Calculations on Li2AgAsS4 (I-42m) with PBEsol on HSE06 bands + SOC yield an electron mobility at 300 K (mean over directions) of 36.56 cm²/(V s), an electron mobility at 300 K (in the basal plane) of 41.51 cm²/(V s) and an electron mobility at 300 K (along c) of 26.68 cm²/(V s).

Calculations on NbSe2H (R3m) with PBEsol on HSE06 bands + SOC yield an electron mobility at 300 K (mean over directions) of 169.1 cm²/(V s), an electron mobility at 300 K (in the basal plane) of 152.4 cm²/(V s) and an electron mobility at 300 K (along c) of 202.5 cm²/(V s).

With PBEsol on HSE06 bands + SOC, we obtain for ordered Mg0.75Zn0.25O (R-3m) an electron mobility at 300 K (mean over directions) of 188.9 cm²/(V s), an electron mobility at 300 K (in the basal plane) of 185.6 cm²/(V s), an electron mobility at 300 K (along c) of 195.5 cm²/(V s), an electron mobility at 300 K (along the stress) of 195.5 cm²/(V s) and an electron mobility at 300 K (across the stress, on average) of 185.6 cm²/(V s).

With PBEsol on HSE06 bands + SOC, we obtain for ordered Si0.5Ge0.5 (R-3m) ((0001)-plane biaxial strain: -0.75%) an electron mobility at 300 K (mean over directions) of 1141 cm²/(V s), an electron mobility at 300 K (in the strained plane, on average) of 1098 cm²/(V s) and an electron mobility at 300 K (normal to the strained plane) of 1228 cm²/(V s).

Calculations on KBiSSe (R3m) with PBEsol on HSE06 bands + SOC yield an electron mobility at 300 K (mean over directions) of 78.34 cm²/(V s), an electron mobility at 300 K (in the basal plane) of 104.5 cm²/(V s) and an electron mobility at 300 K (along c) of 26.06 cm²/(V s).

With PBEsol on HSE06 bands + SOC, we obtain for LiYS2 (P4/mmm) an electron mobility at 300 K (mean over directions) of 52.56 cm²/(V s), an electron mobility at 300 K (in the basal plane) of 73.82 cm²/(V s) and an electron mobility at 300 K (along c) of 10.04 cm²/(V s).

With PBEsol on HSE06 bands + SOC, we obtain for CdAlAsSe (R3m) ((0001)-plane biaxial strain: -3%) an electron mobility at 300 K (mean over directions) of 1110 cm²/(V s), an electron mobility at 300 K (in the strained plane, on average) of 971.9 cm²/(V s), an electron mobility at 300 K (normal to the strained plane) of 1385 cm²/(V s), a hole mobility at 300 K (mean over directions) of 176.3 cm²/(V s), a hole mobility at 300 K (in the strained plane, on average) of 227.0 cm²/(V s) and a hole mobility at 300 K (normal to the strained plane) of 74.98 cm²/(V s).

Measurements on SiC (4H, P63mc) at ambient pressure find an electron mobility of 950 cm²/(V s) (300 K, drift mobility). Calculations on SiC (Imm2) (pressure: 2 GPa) with PBEsol on HSE06 bands + SOC yield an electron mobility at 300 K (mean over directions) of 1946 cm²/(V s).